First-principles data

Sb2S3 (R-3m) was studied in r²SCAN + SOC (remark: The undoped crystal's own electrons and holes change the coefficient by 10 μV/K or more up to 10¹⁸ per cm³ at 600 K and up to 10¹⁹ at 900 K, and the second set's often at heavier doping and lower temperature too. Those values hang on the gap, and on giving electrons and holes the same relaxation time. r2SCAN usually makes a gap too narrow. HSE06 gives these bands a gap of 0.70 eV), where its undoped Seebeck coefficient (a, 300 K) equals -457 μV/K, its undoped Seebeck coefficient (a, 600 K) equals -187 μV/K, its undoped Seebeck coefficient (a, 900 K) equals -113 μV/K, its undoped Seebeck coefficient (c, 300 K) equals 562 μV/K, its undoped Seebeck coefficient (c, 600 K) equals 528 μV/K and its undoped Seebeck coefficient (c, 900 K) equals 474 μV/K.